compound, space group, case, method, result
TiP2S6, No. 43, CB electrons, HSE06+SOC, thermopower S with 1e+18 carriers/cm³ at 900 K -782 uV/K; thermopower S with 1e+19 carriers/cm³ at 900 K -584 uV/K; thermopower S with 1e+20 carriers/cm³ at 900 K -385 uV/K; thermopower S with 1e+21 carriers/cm³ at 900 K -185 uV/K
Sr3TbRhO6, No. 167, -, DFT-r2SCAN, Sr RMS displacement per axis at 0 K 0.038 Å; Tb RMS displacement per axis at 0 K 0.029 Å; Rh RMS displacement per axis at 0 K 0.030 Å; O RMS displacement per axis at 0 K 0.057 Å
AuCrS4, No. 10, at 600 K, DFT-r2SCAN, phonon frequency at which cumulative κ_lat reaches 50% of the total 74 cm⁻¹; phonon frequency at which cumulative κ_lat reaches 90% of the total 150 cm⁻¹
D03 triiron silicide, -, at 300 K, DFT-r2SCAN, cubic anharmonicity of the forces at classical thermal amplitudes as a percentage of the harmonic term 14; 4ph percentage of the scattering rate of heat-carrying modes 4; percentage contribution of tunneling to thermal conductivity 5